Computed values

NF3 (P213); BSE on r2SCAN; X-ray linear dichroism (XLD) at the fluorine K edge: 0.00 Mb; redshift of the first fluorine K-edge peak from the conduction band onset by the Bethe-Salpeter equation: 8.9 eV